[r²SCAN on r²SCAN+rVV10 geometries] amorphous phase of La2O3, reaction La-O + HF → La-F + H-O of one molecule with one La-O bond, one representative bond of length 2.48 Å between the attacked La (bound to 7 O) and the departing O (bound to 4 La, at 93°, 98° and 103° to the bond) (remark: the same calculation in r2SCAN+rVV10 missed its lab check on reaction energies; a learned potential made the glass; other bonds change too; the search is unsure in glasses with a metal; the molecule falls apart with no barrier; the attacked bond doesn't fully break): energy change on reaction, starting from the free gas and the gas-free glass (negative when favoured) = -1.26 eV
[binary-encounter-Bethe (BEB) theory on Hartree-Fock orbitals with an ωB97M-V threshold] gaseous Zn(SMe)2, name: bis(methanethiolato)zinc (remark: not checked against measurements): total electron-impact ionization cross section at the peak = 16.1 Å², peak position of the electron-impact ionization cross section = 67 eV
[optB88-vdW//rev-vdW-DF2] CH3C(CH2)CH3 adspecies on the Al termination of RuAl(100) (remark: the same calculation in rev-vdW-DF2 missed its lab check): E_ads (negative if bound) = -0.92 eV, E_form using CH4 gas and H2 gas as references = 2.34 eV
[HSE06 on r²SCAN+rVV10 geometries] monoclinic (P21/c) Hf0.5Zr0.5O2 with Ti on 6.25% of the cation sites, clamped to the polar phase's (111) plane at +2% biaxial strain, in its own lowest orientation, one quasi-random Hf15Zr15Ti2O64 cell (remark: not checked against measurements): theoretical E_g (counting any defect levels) = 4.9 eV
[DFT-r2SCAN] layered hexagonal (held flat) Al0.75Sc0.25N with P on 8.33% of the anion sites, stress-free, one quasi-random Al36Sc12P4N44 cell (remark: not checked against measurements): a = 3.445 angstrom, c = 4.422 angstrom
[transition-state theory on rev-vdW-DF2//r²SCAN+rVV10] bare silicon (001) wafer surface, 2×1 reconstructed, reaction SiH3Cl(g) → SiH2Cl* + H* (dissociative adsorption) at the two atoms of one dimer (bare Si and bare Si), 2.36 nm² simulation cell (remark: r2SCAN+rVV10 missed its lab check on barriers): log10 of the surface reaction rate constant in s⁻¹, starting from the adsorbed state, at 800 °C = 11.5, log10 of the surface reaction rate constant in s⁻¹, starting from the adsorbed state, at 1000 °C = 11.6
[CCSD(T)//ωB97X-D3(BJ)] gaseous LiCl, name: lithium chloride: AEA = 0.58 eV
[DFT-r2SCAN] Ru (ruthenium) (No. 194), (11-20) cleavage, bulk interplanar distance at the cut d = 1.35 Å (remark: r2SCAN probably overstates the clean faces' magnetism): maximum local magnetic moment at a rigid opening of 1.4 Å = 0.80 μ_B, maximum local magnetic moment at a rigid opening of 1.9 Å = 1.04 μ_B, maximum local magnetic moment at a rigid opening of 2.6 Å = 1.11 μ_B, maximum local magnetic moment at a rigid opening of 3.6 Å = 1.11 μ_B, largest local moment μ_max in the unrelaxed, widely separated halves = 1.10 μ_B
[ωB97M-V/SMD//B3LYP-D4] the aqueous cleavage of the Si-Si bond of SiH2(OH)-Si(GeH3)3 (a cluster model of SiGe) by water, 3 further explicit waters, in pure water, direct path with no adduct (remark: this method missed its lab check; in ωB97M-V/SMD it lies below a neighboring minimum, so is no barrier from that side): Gibbs energy ΔG of transition state 2 (transfer of hydrogen) relative to the infinitely separated reactants at 25 °C = 58.0 kJ/mol
[optB88-vdW//rev-vdW-DF2] the reaction COH* → OH* + C* on Ni(111) (remark: the same calculation in rev-vdW-DF2 missed its lab check): intrinsic activation energy of the surface step, from the adsorbed reactant = 1.74 eV
[DFT-r2SCAN] InGaZnO4 (IGZO) (No. 10), complex formed by an In vacancy defect and a substitutional Sn impurity at the In site, Ga/Zn row ordering, q = -2, In site with 6 O neighbors at 2.15–2.21 Å plus In site with 6 O neighbors at 2.17–2.23 Å (remark: such values missed their lab check): O 1s initial-state CLS (binding-energy scale, perfect-crystal reference) of one atom at a distance of 3.6 Å from the defect centre = -0.22 eV, O 1s initial-state CLS (binding-energy scale, perfect-crystal reference) of one atom at a distance of 3.8 Å from the defect centre = -1.69 eV, O 1s initial-state CLS (binding-energy scale, perfect-crystal reference) of one atom at a distance of 3.9 Å from the defect centre = -1.46 eV
[ωB97X-D3(BJ)] the transition state of the gas-phase silylation Al(CH3)2Cl + SiHCl3 → Al(SiCl3)(CH3)Cl + CH4, singlet path: absolute frequency of the imaginary mode = 1357 cm^-1, d(Al–H) of the additional bond between the reactants = 1.66 angstrom, Al-H Mayer bond order (extra bond between the reactants) = 0.29, net charge of the first reactant fragment from Hirshfeld population analysis = 0.04 e
[optB88-vdW//r²SCAN+rVV10] 4H-SiC(0001), with one OH on each top Si atom, tetrakis(dimethylamido)hafnium adsorbed, 0.98 nm² cell (remark: not checked against measurements; on the hexagonally stacked one of this polytype's two terraces): molecular adsorption energy (negative if bound) = -1.07 eV
[HISS] wurtzite AlN (P63mc), N on Al's site, net spin 0 μB at charge 0 and 1 μB at charge -1, in a metastable form at charge 0 (remark: a lower electronic state was found; such barriers missed their lab check, and real ones can be far lower): height of the crossing point above the initial-state minimum in the configuration coordinate diagram, electron capture at q = 0 = 1.63 eV, Marcus barrier for conduction-band electron capture by the 0 charge state = 1.20 eV, classical barrier to hole trapping by the defect in charge state -1, from configuration-coordinate curves = 0.66 eV, Marcus activation energy for hole capture by the defect in charge state -1 = 0.38 eV
[DFT-r2SCAN] Mn atom at the Σ3 twist boundary on the (110) plane of bcc Mo, most favorable segregation site, 1 solute per 0.84 nm²: distance between the manganese solute and its closest molybdenum neighbor = 2.68 angstrom, net Bader charge of the Mn solute = 0.21 e, Hirshfeld-projected local moment on the Mn impurity atom = 3.27 μ_B, Voronoi polyhedral volume of the Mn solute atom = 15.8 Å³
[ωB97M-V//PBE0-D3(BJ)] gas-phase reaction MoO2Br2 → MoOBr2 + O (remark: not checked against measurements; unsure, as CCSD(T) disagrees): enthalpy of reaction at 298 K = 557.5 kJ/mol
[HSE06 ΔSCF on r²SCAN+rVV10 geometries] gaseous tris(dimethylamino)phosphine (P(NMe2)3), N atom (bonded to 2 C and P; one of 3 alike), isolated molecule: N 1s photoelectron peak position on a vacuum-referenced binding-energy scale calibrated with one experimental line = 403.97 eV, ΔBE(N 1s) vs. gas-phase NH3 (reference N bonded to 3 H) = -1.55 eV
[DFT-r2SCAN] Sc-Ta co-doped m-ZrO2 (P21/c), 3.12 cat% Sc and 3.12 cat% Ta, stress-free, Zr30ScTaO64 SQS supercell, one configuration (remark: not checked against measurements): energy referenced to the polar Pca21 structure = -51.3 meV per formula unit
[harmonic transition-state theory on optB88-vdW//rev-vdW-DF2] breakup of an adsorbed Cl2 molecule into 2 surface-bound chlorine atoms on the Si-terminated (011) face of IrSi (unit cell edges b < a < c) (remark: the same calculation in rev-vdW-DF2 missed its lab check on barriers; no saddle, as the path falls straight to the products; a reactant or product has no intact minimum): log10 of the reverse rate constant in s⁻¹ at 300 °C, per site at unit coverages = -15.8
[B2GP-PLYP-D3(BJ)//ωB97X-D3(BJ)] the gas-phase dissociative electron attachment e⁻ + SnMeF3 → SnF3 + CH3⁻ (remark: not checked against measurements): reaction threshold energy from thermochemistry at 0 K = 3.07 eV
[scalar-relativistic CCSD(T)] an isolated pair of neutral C and Fe atoms, lowest electronic state found, spin-unrestricted (remark: unlike r2SCAN's): number of excess majority-spin electrons at a distance of 0.1 Å = 0.00, number of excess majority-spin electrons at a distance of 0.2 Å = 0.00, number of excess majority-spin electrons at a distance of 0.45 Å = 0.00, number of excess majority-spin electrons at a distance of 0.5 Å = 0.00
[HSE06 ΔSCF on r²SCAN geometries] amorphous indium gallium zinc oxide with an atomic ratio of In:Ga:Zn = 10:1:1, O atom (neighbours In at 2.09 Å (which has 5 O), In at 2.10 Å (5 O), In at 2.21 Å (6 O); 2.7 Å from the defect) at an O vacancy holding one H (charge +1; as H on metal; the missing O was bonded to 3 In and 1 Zn; nearest metals In at 2.1 Å, In at 2.2 Å, Zn at 2.4 Å, In at 2.8 Å and In at 3.4 Å) (remark: not checked against measurements; a learned potential made the glass; without the cell's charged background, about 0.2 eV higher per unit of positive charge): O 1s core-level binding energy shift relative to the O average in the defect-free film = -0.20 eV
[DFT-r2SCAN] the Si-terminated fluorite CoSi2(111) / 3 atomic planes of Ta-terminated rock-salt TaN(111) / Si-terminated fluorite CoSi2(111) junction, listed from the bottom up, matched at 9:13:9 surface cells, strained by up to 0.4%, each crystal's close-packed rows turned from the last one's by 14° then 14°, the two leads aligned (remark: an idealized interface): interlayer separation d (lower CoSi2/TaN) = 2.04 angstrom, d_min(Si-N) between the bottom CoSi2 and the TaN = 3.29 angstrom, d_min(Si-Ta) between the bottom CoSi2 and the TaN = 2.48 angstrom, d_min(Co-N) between the bottom CoSi2 and the TaN = 3.51 angstrom, d_min(Co-Ta) between the bottom CoSi2 and the TaN = 2.77 angstrom
[r²SCAN+rVV10] trigonal tellurium (No. 152), interstitial Na: net atomic charge of Na from Bader analysis, defect charge state +1 = 0.82 e